## single W atom adsorbed on Rh(111) at a biaxial strain of −1.5%
GGA-PBEsol results
d$_{min}$(adatom–Rh) at the saddle point of the lowest-energy hopping path: 2.24 Å
Δz from the clean surface's topmost atom, at the saddle point of the hop with the lowest activation energy: 1.69 Å
Bader charge in the transition state (TS) of the easiest hop: 0.71 e
Hirshfeld spin moment (absolute value) of the diffusing adatom at the top of the lowest hopping barrier: 0.00 μ_B